DFT results

We ran r2SCAN+rVV10 on MoHgF6 (P63/mmc) and found that its lowest photon energy hν with α ≥ 10 μm⁻¹ is 0.734 eV, its R(589 nm) is 3.246 %, its n at 589 nm is 1.440, its imaginary part of the refractive index at 589 nm is 0.000, its n at 193 nm is 0.993 and its imaginary part of the refractive index at 193 nm is 1.315. When VAg3F7 (Cm) is calculated with HSE06, the net spin moment is 0.09 Bohr magnetons per atom. We ran BLYP on Ca2Pt2Al (Immm) and found that its electronic density of states near the Fermi level (within about 0.2 eV) is 0.429 states/eV per atom. We ran optB86b-vdW on C17H22O5S (P1) (at 6 GPa) and found that its theoretical band gap is 2.93 eV. We ran HSE06+D3 on S (R-3) (at 1.5 GPa) and found that its theoretical band gap is 3.16 eV. In experiments on S (Fddd) at ambient pressure, the band gap is 2.5 eV. We ran rSCAN on CoMoTaTi (F-43m) and found that its E_form is -0.19 eV per atom. We ran PBEsol on Cd4CaBaAs4 (Cmmm) and found that its E_form is -0.50 eV per atom. When PdZrGe2 (P4/nmm) is calculated with MACE-MPA-0 (machine-learned potential), the volume per atom is 17.6 Å³ per atom. When Zn2SrO3 (Immm) is calculated with HSE06, the volume per atom is 12.4 Å³ per atom. When Ba2SrFe3O9 (P-3m1) is calculated with PBEsol, the volume per atom is 11.4 Å³ per atom. We ran PBEsol on Sc2AlSe (R3m) (on the lattice of Sc2InSe) and found that its electronic density of states near the Fermi level (within about 0.2 eV) is 0.685 states/eV per atom and its average Fermi velocity is 3.119 10⁵ m/s. We ran r²SCAN on Sn3Cd2SeTe4 (R3m) and found that its theoretical band gap is 0.00 eV.